Simulation summary

| Formula | Symmetry | Method | Bulk modulus K [GPa] |
|---|---|---|---|
| tetragonal TaZnAl2 | P4/mmm, no. 123 | r2SCAN | 140 |
| orthorhombic Ta3W | Immm, no. 71 | EAM (force field) | 216 |
| orthorhombic LaY2O4 | Cmcm, no. 63 | r2SCAN | 150 |
| tetragonal Zr4NbN4 | I4/m, no. 87 | PBEsol | 240 |